Simulation summary

* K2Cu2STe (Amm2): PET-OMAD-S (machine-learned potential) volume 30.5 Å³/atom
* ordered GaTe0.25S0.75 (Pm, no. 6), +2.25% [100]/[010] shear strain: HSE06+D3 mean distance to the nearest neighbour 2.374 Å, shortest distance from Te to its first shell of neighbours 2.589 Å, longest distance from Te to its first shell of neighbours 2.611 Å
* NaTaF6 (P4_2/mcm, no. 132), +4.5% [001]/[110] shear strain: r2SCANh theoretical band gap 7.96 eV
* HfCoNiSi3 (R3m, no. 160), +1.5% (0001) biaxial strain, out-of-plane dimension fixed: r²SCAN density of states within about 0.2 eV of the Fermi level 0.323 states/eV per atom, energy relative to the unstrained cell 7.426 meV/atom, mean in-plane stress, positive in tension 5.454 GPa